Calculated properties

| Compound | System | Theory | Remark | IIR per cell (E ⊥ surface) [km/mol] |
|---|---|---|---|---|
| alpha-cristobalite SiO2 (101) surface carrying 4.9 × 10¹⁴ single silanols/cm² | band of the skeletal bend at CH bonded to two C and Hf (mixed with the bend of CH bonded to two C and Hf; skeletal bend at Hf bonded to 11 C and O; the higher in wavenumber of 2 such; 4 modes per cell) at the reacting site after the step O-H* + HfCp2Me2 → O-Hf(C5H5)2Me* + CH4, 1.6 nm² supercell | r²SCAN+rVV10 | not checked against measurements; the product may have lower forms | 7.0 |